We ran r²SCAN on Cu29Se16 in P1 and found that its shear modulus of elasticity is 9 GPa and its elastic modulus (E) is 25 GPa.
When the (001) surface of SrLa22ThOTe47 in P1 is calculated with r²SCAN (remark: on the OTe11 side of (001), N next to La, H to O), the kinetic barrier to dissociative adsorption of NH3 gas with the r2SCAN meta-GGA is 0.02 eV, the r2SCAN NH3* dissociation barrier is 1.23 eV, the DFT-r2SCAN transition-state energy for bond cleavage in NH3 is 0.02 eV and the final-state energy for NH3 dissociation onto adjacent sites (r2SCAN) is -0.07 eV.
When monoclinic NbAcO4 in P2/c is calculated with HSE, the computed smallest direct band-gap energy E_g,dir is 5.23 eV.
We ran r²SCAN on Rb2PtTeO5 in Cmcm and found that its ΔE_f is -1.29 eV per atom.
We ran r²SCAN+rVV10 on CaPtO3 in Cmcm and found that its net magnetization is 0.00 μB/atom.
We ran r²SCAN on beta-MoMgO4 and found that its ΔE_f is -2.49 eV per atom. In experiments on it, the formation enthalpy is -329.9 kcal/mol, or -2.384 eV/atom (298 K).
We ran r²SCAN on a neutral missing nitrogen atom (VN) in triclinic Al2In6ZnGeN10 in P1 and found that its change in net magnetic moment per vacancy is 0.00 μB.
We ran r²SCAN+rVV10 on tetragonal InHgP2 in P-4m2 and found that its bulk modulus B is 66 GPa.
When monoclinic AlBeZnLiS4 in Pc is calculated with r²SCAN, the electronic contribution to the dielectric constant from r2SCAN is 4.62.
When the (011) surface of LiYbYWO6 in P21 is calculated with r²SCAN, the surface energy is 1.08 J/m^2.
When hexagonal Mo3Ni2O8 in P63mc is calculated with r²SCAN+rVV10, the net magnetization is 0.31 μB/atom.
When cubic ordered Na0.125Li1.875O in F-43m is calculated with r²SCAN, the average volume per atom is 8.4 A^3/atom.